orthorhombic Pca2₁ Hf₀.₅Zr₀.₅O₂, ε = -3% (biaxial), (111) film, Hf₁₆Zr₁₆O₆₄ SQS supercell, uniform P reversal, spacer and polar layers trading places
functional: r2SCAN+rVV10
mean travel of the anions relative to the cations: 0.608 Å
effective charge of an anion over its travel: -1.97 e

reaction Rh(acac)(cod)* → Rh(acac)* + cod* on Rh(211), acac: acetylacetonate, cod: 1,5-cyclooctadiene
functional: harmonic transition-state theory on RPBE//rev-vdW-DF2
remark: only an estimate, as no saddle converged
log10 of the forward rate constant in s⁻¹ (200 °C): 1.0
log10 of the forward rate constant in s⁻¹ (300 °C): 3.4
log10 of the forward rate constant in s⁻¹ (400 °C): 5.1
log10 of the backward rate constant in s⁻¹ (300 °C, per site at unit coverages): -8.1
log10 of the reaction probability per collision from the gas (300 °C): -16.9

Cu₂O(100) model of the Cu native oxide, with 5.6 bridging OH sites per nm², reaction HfCl4 → HfCl3* + Cl* at a full inhibitor layer of ethanol (bound by EtOH + OH* → C2H5O* + H2O; 5.6 per nm²), less one molecule per cell,, at a gas pressure of 10 Pa, in a 1.43 nm² simulation cell
functional: transition-state theory on optB88-vdW//r2SCAN+rVV10
remark: not checked against measurements; a higher saddle may lie on the way; with estimated vibrations
Arrhenius activation energy of the reaction from the adsorbed state (250 °C): 0.29 eV
log10 of the rate constant of the reaction from the adsorbed state in s⁻¹ (250 °C): 10.1
log10 of the forward rate per site in s⁻¹, ignoring the reverse reaction (250 °C): 4.1

clean (211) surface of molybdenum, recoil ejection of Mo from the surface, kick along the outward normal to the Mo atom, which has 8 Mo-Mo bonds to the surface and is outermost, 0.97 nm² cell at 0 K
functional: r2SCAN molecular dynamics
remark: this method missed its lab check on differences between elements' cohesive energies; from the kinematics of one elastic head-on hit from behind, so not a sputtering threshold
minimum He ion energy to give the threshold recoil: 46.3 eV
minimum Ne ion energy to give the threshold recoil: 12.4 eV
minimum Ar ion energy to give the threshold recoil: 8.58 eV
minimum Kr ion energy to give the threshold recoil: 7.16 eV
minimum Xe ion energy to give the threshold recoil: 7.30 eV
minimum electron energy to give the threshold recoil: 250 keV

amorphous InGaZnO_x (In/Ga/Zn molar ratio 2/2/1), Ga atom (bonded to 4 O at 1.81 to 1.92 Å), quenched structure 2, no defects
functional: LAK on r2SCAN geometries
remark: such values missed their lab check; a learned potential made the glass
quadrupole coupling C_Q of ⁷¹Ga: 15.5 MHz

sp²-bonded amorphous BN, reaction B-N + H2 → B-H + H-N of one molecule with one B-N bond, one bond selected for low TS and product energies, r = 1.51 Å, CN(attacked B) = 3 N, CN(leaving N) = 3 B, angles to the bond at the leaving atom 105° and 135°
functional: rev-vdW-DF2 on r2SCAN+rVV10 geometries
remark: the same calculation in r2SCAN+rVV10 missed its lab check on reaction energies; the glass is a bond-switching model
reaction energy (from the free gas and the empty glass, negative if favourable): -2.36 eV

an extra Ga atom in hydrogenated amorphous carbon (a-C:H) with 36% H, charge 0, mean over cells' lowest sites
functional: DD-PBE0 on r2SCAN geometries
remark: not checked against measurements; the glass is a bond-switching model; charge or spin leaves the guest in some cells; the glass settled further in some cells
solution energy (against a free Ga atom): -0.55 eV

adsorbate-free Si₀.₂₅Ge₀.₇₅(001)-(2×1) with its in-plane lattice constrained to that of Si (−3.0%), reaction AsH3(g) → AsH2* + H* (dissociative adsorption) at the two atoms of one dimer (bare Si and bare Si), 2.36 nm² slab cell
functional: r2SCAN+rVV10
remark: one random arrangement of the alloy
length of the new As-Si bond in the product: 2.38 Å
length of the new H-Si bond in the product: 1.49 Å

gaseous triisobutylaluminium (Al(iBu)3), C atom (bonded to H and 3 C; one of 3 alike), isolated molecule
functional: r2SCAN ΔSCF on r2SCAN+rVV10 geometries
remark: its lab check passed, but lacked some of these elements
core-level C 1s binding energy (from the vacuum level, calibrated to one measured line): 290.37 eV
core-level C 1s binding-energy shift (relative to C bonded to 4 H in gaseous CH4): -0.47 eV
initial-state part of the C 1s shift (relative to C bonded to 4 H in gaseous CH4): 0.72 eV
final-state (screening) part of the C 1s shift (relative to C bonded to 4 H in gaseous CH4): -1.19 eV

clean Si(001)-(2×1) terraces separated by rebonded SB steps, reaction SiCl2(g) → SiCl2* (addition to dangling bonds; the Si atom bridges the two sites) at the two atoms of the upper terrace's last dimer (bare Si and bare Si), 4.73 nm² slab cell
functional: rev-vdW-DF2//r2SCAN+rVV10
remark: not checked against measurements; the steps were kept buckled, though a level form with spins is lower in some methods
reaction energy (from the separated reactants to the product): -2.24 eV

Ga1 N1, hydrogen interstitial, overall spin moment 1 μB when the defect charge is 0, 0 μB when it is -1
functional: DFT (r2SCAN)
remark: one charge is never the lowest (negative U); this method missed its lab check
transition level above valence band (0/-1): 1.48 eV
transition level below conduction band (0/-1): 0.88 eV

low-density amorphous InGaZnO₄ (5.24 g/cm³), In atom (bonded to 5 O; 3.53 Å from the defect) at an O vacancy holding one H (charge +1; as H on metal; the missing O was bonded to 1 In, 1 Ga and 1 Zn; nearest metals Zn at 1.8 Å, In at 2.0 Å, Ga at 2.8 Å, Zn at 3.0 Å and Zn at 3.3 Å)
functional: HSE06 on r2SCAN geometries
remark: such values missed their lab check, which had only other elements; a learned potential made the glass; the structure isn't a minimum in HSE06
quadrupole coupling C_Q of ¹¹⁵In: -144 MHz

Ge2 Pt3 (space group Cmcm), relaxed using the r2SCAN functional, a the shortest axis and b the longest
functional: DFT (PBEsol)
ballistic conductance per area (across the (111) plane): 0.680 ×10¹⁵ S/m²

surface dissociation step CH₃CH₂CH₂C* + * → CH₃CH₂CHC* + H* on Al/Rh-terminated RhAl(110)
functional: rev-vdW-DF2
C-H distance in the transition state (breaking bond): 1.64 Å
magnitude of the transition state's imaginary frequency (rigid slab): 689 cm-1
net Bader charge on the adsorbate in the transition state: -0.87 e
zero-point correction to the forward barrier: -0.13 eV

amorphous InGaZnO_x (In/Ga/Zn molar ratio 5/1/6), O vacancy (charge +1)
functional: DFT (r2SCAN)
remark: not checked against measurements; a learned potential made the glass; such forms are almost never the stable ones; most sites may ionize in a larger cell
standard deviation of the whole ESR pattern from In, Ga and H hyperfine splittings (mean over 19 sites): 178.7 mT
standard deviation of the whole ESR pattern from In, Ga and H hyperfine splittings (lowest of 19 sites): 17.7 mT
standard deviation of the whole ESR pattern from In, Ga and H hyperfine splittings (highest of 19 sites): 467.3 mT
scatter (1σ) of the standard deviation of the whole ESR pattern from In, Ga and H hyperfine splittings (over 19 sites): 135.5 mT

amorphous SiO₂ with one OH group per six Si atoms (Si₃₆O₇₅H₆ model), reaction Si-OH + HF → Si-F + H2O of one molecule with one Si-OH bond, arithmetic mean across 3 typical bonds
functional: r2SCAN on r2SCAN+rVV10 geometries
remark: barely checked against measurements; the glass is a bond-switching model; probably about 0.2 eV too low, to judge by coupled cluster on molecules; at some sites a higher saddle may lie on the way
transition-state energy (relative to the free gas and the empty glass): 0.73 eV
activation barrier (from the molecule's lowest state beside the bond): 1.15 eV

aminated monoclinic HfO2(001), with 3.8 bridging NH2 and 3.8 bridging OH per nm², O atom (in ClMoO2; bonded to Mo) of the adsorbed product of the step N-H* + MoO2Cl2 → N-MoO2Cl* + HCl, coverage 0.95 per nm²
functional: HSE06 ΔSCF on r2SCAN+rVV10 geometries
remark: its lab check passed, but had no case like this; the surface is metastable, as it has a lower form; the product may have lower forms
core-level O 1s binding energy (from the vacuum level of the adsorbate-free surface, calibrated to one measured line): 535.29 eV
core-level O 1s binding-energy shift (relative to the substrate's own line): 0.60 eV

reaction InHI(g) + e⁻ → InI(g) + H⁻(g)
functional: ωB97M-V//ωB97X-D3(BJ)
remark: not checked against measurements
thermochemical threshold energy at 0 K: 0.15 eV

gaseous Be(BH4)2 in the saturated vapor over solid Be(BH4)2, 1D chain structure, I41cd, 8 f.u. per primitive cell
functional: rev-vdW-DF2
remark: this method missed its lab check on differences between like compounds; melting and decomposition are ignored; this functional's sublimation energies depend on the pseudopotentials
mole fraction (at the temperature where the vapor pressure is 1 Torr): 1

amorphous InGaZnO_x (In/Ga/Zn molar ratio 2/1/3), In atom (bonded to 5 O at 2.09 to 2.18 Å) (the higher in coupling of 2 such), quenched structure 2, no defects
functional: HSE06 on r2SCAN geometries
remark: such values missed their lab check, which had only other elements; a learned potential made the glass
quadrupole coupling C_Q of ¹¹⁵In: 223 MHz

HfO₂:Ga,Ta (12.5 and 12.5 cat%, respectively) in the monoclinic P21/c phase, zero pressure, one Hf₂₄Ga₄Ta₄O₆₄ SQS
functional: r2SCAN+rVV10
mean Bader charge of Ga: 2.03 e
mean Bader charge of Hf: 2.72 e
mean Bader charge of Ta: 3.04 e
mean Bader charge of O: -1.34 e

amorphous silicon oxycarbide with 9% C and no H (modelled as Si42C10O64), reaction Si-O + HCl → Si-Cl + H-O of one molecule with one Si-O bond, mean over 3 typical bonds
functional: PBE0-D3(BJ) on r2SCAN+rVV10 geometries
remark: the same calculation in r2SCAN+rVV10 missed its lab check on reaction energies; the glass is a bond-switching model; at some sites the attacked bond doesn't fully break
reaction energy (from the free gas and the empty glass, negative if favourable): 0.77 eV

gas-phase reaction Hf(NiPr2)4 → Hf(NHiPr)(NiPr2)3 + propene
functional: r2SCAN-D4//PBE0-D3(BJ)
remark: not checked against measurements
reaction enthalpy at 298 K: 18.1 kJ/mol

TaC (space group Fm-3m), dissolved Al, rich limits set by the pure elements or spontaneous vacancies, ignoring other compounds
functional: PBEsol on r2SCAN geometries
remark: the same calculation in r2SCAN missed its lab check
equilibrium activation energy of diffusion by Ta vacancies, from its most stable site (Ta-rich): 8.57 eV
equilibrium activation energy of diffusion by C vacancies, from its most stable site (Ta-rich): 6.62 eV
equilibrium activation energy of diffusion by Ta vacancies, from its most stable site (C-rich): 8.14 eV
equilibrium activation energy of diffusion by C vacancies, from its most stable site (C-rich): 7.91 eV

oxygen-deficient HfO₂ in the antipolar Pbca phase, with 3.12% of oxygen sites empty and no charge compensation, sharing the in-plane lattice of the polar phase's (001) film at 0% biaxial strain, in the orientation where its own energy is lowest, Hf₃₂O₆₂ computational cell
functional: DFT (PBEsol)
remark: not checked against measurements
computed band gap (counting any defect levels): 1.37 eV

rutile GeO₂ (space group P4₂/mnm), nitrogen substituting for oxygen, charge +2, spin 1/2, about C1 symmetry, nucleus: O with 1 N at 1.41 Å and 3 Ge at 1.98 to 2.18 Å, 1.41 Å from the atom with the most spin
functional: DD-PBE0 on HSE06 geometries
remark: this charge is never the stable one
isotropic ¹⁷O hyperfine coupling a: -7.98 MHz
axial ¹⁷O hyperfine coupling b (A∥ = a + 2b): -13.3 MHz
quadrupole coupling eQVzz/h of ¹⁷O: -13.2 MHz
net spin on the atom (in its Voronoi cell): 0.059 electrons

wurtzite AlN (space group P63mc), C on Al's site, charge -1
functional: DFT (r2SCAN)
remark: such values missed their lab check
initial-state N 1s binding-energy shift from the perfect crystal (mean over 2 atoms 1.6 Å from the defect's centre, the lower in value of 2 sorts there): 0.39 eV
initial-state N 1s binding-energy shift from the perfect crystal (one atom 1.6 Å from the defect's centre, the higher in value of 2 sorts there): 0.55 eV
initial-state N 1s binding-energy shift from the perfect crystal (one atom 2.9 Å from the defect's centre, the lower in value of 2 sorts there): -0.75 eV
initial-state N 1s binding-energy shift from the perfect crystal (mean over 2 atoms 2.9 Å from the defect's centre, the higher in value of 2 sorts there): -0.53 eV
initial-state N 1s binding-energy shift from the perfect crystal (one atom 3.1 Å from the defect's centre): -2.07 eV
initial-state N 1s binding-energy shift from the perfect crystal (one atom 3.5 Å from the defect's centre): -0.61 eV

gaseous tris(dimethylamino)phosphine (P(NMe2)3), P atom (bonded to 3 N), one molecule in free space
functional: RPBE ΔSCF on r2SCAN+rVV10 geometries
core-level P 2p3/2 binding energy (from the vacuum level, calibrated to one measured line): 136.26 eV
core-level P 2p3/2 binding-energy shift (relative to P bonded to 3 H in gaseous PH3): -0.78 eV

elementary step CCHO* + * → CCO* + H* on Ru(101̄1)
functional: harmonic transition-state theory on r2SCAN+rVV10//rev-vdW-DF2
remark: the same calculation in rev-vdW-DF2 missed its lab check on barriers
log10 of the forward rate constant in s⁻¹ (200 °C): 7.6
log10 of the forward rate constant in s⁻¹ (300 °C): 8.8
log10 of the forward rate constant in s⁻¹ (400 °C): 9.7
log10 of the backward rate constant in s⁻¹ (300 °C, per site at unit coverages): 4.1

β-Si₃N₄(0001) terminated with 6.0 NH₂ and 6.0 NH groups per nm², reaction N-SiH3* + NH2 → N-SiH2* + NH3 (hydrogen abstraction by a radical; following N-H* + SiH3(NiPr2) → N-SiH3* + HNiPr2; the grafted Si is bonded to one NH of the surface), periodic cell with a 1.50 nm² cross section
functional: HSE06-D3(BJ)//r2SCAN+rVV10
remark: not checked against measurements
activation barrier (from the adsorbed state): 0.03 eV
transition-state energy (relative to the separated reactants): -0.10 eV
reverse barrier (from the adsorbed products): 1.06 eV
overall barrier (largest rise from any state to a later one, desorption included): 0.20 eV

surface reaction Al(C₂H₅)₃Cl* + Ti(CH₃)Cl₂* → Al(C₂H₅)₂Cl* + Ti(C₂H₅)(CH₃)Cl₂* on the Al-terminated γ-TiAl(110) surface
functional: rev-vdW-DF2
Al-C distance in the transition state (breaking bond): 2.51 Å
C-Ti distance in the transition state (forming bond): 2.31 Å
magnitude of the transition state's imaginary frequency (rigid slab): 27 cm-1
net Bader charge on the adsorbate in the transition state: -1.70 e
zero-point correction to the forward barrier: 0.04 eV

gas-phase ion-pair formation e⁻ + c-C4H2F6 → C4HF6⁺ (SMILES FC1(F)[CH]C(F)(F)C1(F)F) (rearranged) + H⁻ + e⁻, parent molecule: 1,1,2,2,3,3-hexafluorocyclobutane
functional: B2GP-PLYP-D3(BJ)//ωB97X-D3(BJ)
remark: not checked against measurements
thermochemical threshold energy at 0 K: 12.23 eV